Calculated properties

clean Ru(0001), C atom (in C7H9Ru; bonded to 3 C and Ru) of the adsorbed product of the step Ru(EtCp)2 → Ru(EtCp)* + EtCp*, surface coverage 0.99 nm⁻²; r²SCAN+rVV10 (remark: the product may have lower forms); shortest C–C bond length 1.43 angstrom; d_max(C–C) 1.50 angstrom; carbon–ruthenium bond length 2.31 angstrom; vertical offset Δz from the highest non-H atom of the pre-adsorption surface 3.8 angstrom
hydroxylated monoclinic HfO2(-111), with 2.3 terminal OH and 2.3 bridging OH per nm², C atom (bonded to 2 C and 2 Co) of intact adsorbed dicobalt hexacarbonyl tert-butylacetylene, coverage 0.76 per nm²; r²SCAN+rVV10; shortest C–C bond length 1.34 angstrom; d_max(C–C) 1.50 angstrom; minimum bond distance r_min(C–Co) 1.97 angstrom; max. C-Co bond distance 1.98 angstrom; vertical offset Δz from the highest non-H atom of the pre-adsorption surface 3.5 angstrom